1. OH-terminated β-Ga2O3(010) with 5.8 terminal and 5.8 bridging hydroxyls per nm², surface O atom (bonded to 2 Ga, and to Zr of the adsorbate; 1.6 Å below the adsorbate-free surface's top heavy atom) beside the adsorbed product of the step O-H* + Zr(NMe2)4 → O-Zr(NMe2)3* + HNMe2, coverage 0.73 × 10¹⁴ cm⁻²: r²SCAN+rVV10 (remark: the product may have lower forms) shortest bond length O-Ga 1.82 Å, longest bond length O-Ga 1.97 Å, bond length O-Zr (to the adsorbate) 2.18 Å